At the r2SCAN level, ScZr2Ag3Al3 (space group Amm2) shows a formation energy of -0.32 eV per atom.
According to PBEsol, Ta2BaS6 (space group C2/m, #12) has a formation energy of -1.14 eV per atom.
According to OFR2, Pd2MgSrSi2 (space group P-3m1, #164) (remark: doubtful: it includes the strain energy of another functional's geometry) has a formation energy of -0.67 eV per atom.
At the PBEsol level, Y3MgLi2S6 (space group C2/m, #12) shows a formation energy of -1.88 eV per atom.
According to HSE06, Cd2Au2La (space group I4/mmm, #139) has a formation energy of -0.58 eV per atom.
According to WC, HgCd3S2Te2 (space group R3m, #160) has a formation energy of -0.38 eV per atom.
At the SevenNet-0 (machine-learned potential) level, PbInScCl6 (space group P312, #149) shows a formation energy of -1.61 eV per atom.
According to rVV10, Zr2WReS8 (space group P3m1, #156) has a formation energy of -1.00 eV per atom.